Computed values

According to r²SCAN+rVV10, platinum(IV) sulfide (#166) has a net magnetization of 0.00 μB/atom.

According to r²SCAN+rVV10, the (100) face of Pd3Se8Ta2 (#55) has a surface energy per unit area of 0.37 J/m².